DFT results

Crystal	Symmetry	System	Theory	Result
Zr3GeO8	I-42m	zirconium-site vanadium (4-fold site), 16.7% V doping	PBEsol	total spin moment ms of the cell 1 Bohr magnetons; maximum site-projected spin moment 0.915 Bohr magnetons
Si3C5	P-43m	-	revPBE	Hill-averaged shear modulus GH 215.0 GPa; E_VRH 492.9 GPa; mixing energy relative to Si and C in the Fd-3m structure 150.6 meV atom⁻¹; Poisson's ratio (Hill) 0.146; Vickers hardness HV from an empirical formula 32.46 GPa; longitudinal acoustic velocity (polycrystalline average) 12.73 km/s